[DFT (r2SCAN)] WMo [Cmmm]: atomic volume = 15.8 Å3/atom